First-principles data

Calculations on a (110)-oriented slab of HfPd2In (roughly 10 Å in thickness, outermost In sites occupied by Al) with PBEsol yield a work function of 4.29 eV. With r2SCAN+rVV10, we obtain for the (001) alpha-Sr2VO4 surface (I4/mmm, #139) (d_slab = 18.9 Å) a work function of 2.01 eV.